Computed values

formula, symmetry, functional, remark, result
Ti2MoWAg6Al6, Fmmm, DFT (PBEsol), -, density of states within about 0.4 eV of the Fermi level 0.702 states/eV per atom
Al2CoIr2FeTa2, P-4m2, MACE-MPA-0 (machine-learned potential), doubtful: it relaxed to a cell whose proportions differ from the given one's by over 8%, shear modulus (Hill average) 51.26 GPa; Young's modulus (Hill average) 142.7 GPa; elastic constant C11 356.9 GPa; elastic constant C12 162.3 GPa; elastic constant C13 227.5 GPa; elastic constant C33 212.8 GPa